Within r²SCAN+rVV10, a surface Mg atom (bonded to 5 O, and to C of the adsorbate; 0.2 Å above the adsorbate-free surface's top heavy atom) beside intact adsorbed hexafluorobutadiene on clean (100) surface of MgO (0.71 nm⁻² coverage) (remark: at best metastable, as a reacted form is lower) is found to have a d<sub>min</sub>(Mg–O) of 2.01 Å, a Mg-O bond length (max) of 2.36 Å and a d(Mg–C_ads) of 2.45 Å.